Simulation summary

1. aqueous-phase [In(HO$_{2}$)(OH)(H$_{2}$O)$_{4}$]+, octahedral, singlet, ligand bound by 1 O, protonated at O; ligand, in any protonation state: peroxide: ωB97M-V/SMD//B3LYP-D4 with no outer waters Wiberg bond order from In to the ligand's O 0.49, Wiberg bond order from In to hydroxide 0.60, lowest Wiberg bond order from In to water 0.25, highest Wiberg bond order from In to water 0.27